{"formula": "tetragonal Cs4PdAu2", "sg": "I-42d", "xc": "DFT-PBE", "volume per atom [A^3/atom]": 46.5}
{"formula": "Ce2GaB9", "sg": "Cmmm", "xc": "DFT-r2SCAN", "volume per atom [A^3/atom]": 11.5}
{"formula": "tetragonal Y2SnTe3", "sg": "P-4m2", "xc": "HSEsol", "volume per atom [A^3/atom]": 27.5}
{"formula": "monoclinic GaAl3O6", "sg": "Pc", "xc": "DFT-PBE", "volume per atom [A^3/atom]": 9.1}
{"formula": "hexagonal Ho3Mg3PtIn2", "sg": "P-62m", "xc": "DFT-r2SCAN", "volume per atom [A^3/atom]": 23.6}
{"formula": "rhombohedral SrFeScO4", "sg": "R3m", "xc": "r²SCAN+U", "volume per atom [A^3/atom]": 14.1}
{"formula": "monoclinic Bi2ThO4F2", "sg": "C2/m", "xc": "DFT-r2SCAN", "volume per atom [A^3/atom]": 15.2}
{"formula": "TlBaLaCuO5", "sg": "P4mm", "xc": "DFT-r2SCAN", "volume per atom [A^3/atom]": 14.8}